{"compound": "LaNiGa2", "space_group": "Cmmm", "method": "DFT (r2SCAN)", "enthalpy of formation [eV/atom]": -0.7}
{"compound": "Bi5S7", "space_group": "C2/m, no. 12", "method": "r2SCAN+rVV10", "B_0 [GPa]": 44}
{"compound": "La3ZnAlS7", "space_group": "P63, no. 173", "system": "(20-21) surface", "method": "DFT (r2SCAN)", "surface energy per unit area [J/m2]": 0.7}
{"compound": "SnC6P2H18Cl4", "space_group": "P21/c, no. 14", "method": "DFT (r2SCAN)", "net spin moment [μB per atom]": 0.0}